DFT results

Crystal & Space group & Method & Result \\
\hline
NbW3O8 & C222 & LDA & average distance from W to its 6 nearest neighbors 2.009 Å \\
ordered Hf0.5Ti0.5WO4 & P2/m & PBEsol & average distance from W to its 6 nearest neighbors 2.013 Å \\
HfNb2WO8 & Pmmm & PBEsol & average distance from W to its 6 nearest neighbors 2.011 Å \\
ordered NbWS1.5Se2Te0.5 & Cm & r2SCAN+D3(BJ) & average distance from W to its 6 nearest neighbors 2.531 Å; average distance from Nb to its 6 nearest neighbors 2.549 Å \\
WTiO4 & Cm & r²SCAN & average distance from W to its 6 nearest neighbors 1.998 Å \\